Calculated properties

When a neutral Se vacancy (next to 2 Cd and 2 Hg) in Cd3HgSe2Te2 (space group Amm2) (32-atom cell, from the pure elements) is calculated with DFT (PBEsol), the defect formation energy is 1.82 eV. When the v_Mg (q = 0) defect in PtRhFeMg (space group No. 216) (32 atoms per supercell, pure elements as reference) is calculated with DFT (r2SCAN), the defect formation energy is 1.92 eV. When the H_i (q = 0) defect in Sn2AlY (space group No. 123) (32 atoms per supercell, pure elements as reference) is calculated with r2SCAN+D3(BJ)-ATM (remark: doubtful), the defect formation energy is 0.80 eV. When the P_Bi (q = 0) defect in Bi2Sc2La2P (space group No. 139) (35 atoms per supercell, pure elements as reference) is calculated with PET-OMat-S (machine-learned potential), the defect formation energy is -0.04 eV.